First-principles data

Within r²SCAN, ω-Hf (remark: −0.86 eV on another face) is found to have a H adsorption energy (r2SCAN) of -1.28 eV.
A (001)-oriented surface of BaTi$_{8}$NbGa$_{26}$AlO$_{5}$ in I4mm, No. 107 was studied in r²SCAN, where its H adsorption energy (r2SCAN) equals 0.02 eV, its *OH adsorption energy ΔE from r2SCAN equals -0.49 eV and its ΔE(H*) − ΔE(OH*) computed with r2SCAN equals 0.51 eV.
A (100)-oriented surface of Mg$_{3}$Hf$_{4}$NbN$_{8}$ in P$\bar{4}$m2, No. 115 (slab: large) was studied in r²SCAN, where its H adsorption energy (r2SCAN) equals -0.58 eV.
A (001)-oriented surface of Ni$_{2}$InPb$_{2}$Bi$_{4}$ in Pmn2$_{1}$, No. 31 (slab: large) was studied in r²SCAN, where its H adsorption energy (r2SCAN) equals 0.52 eV.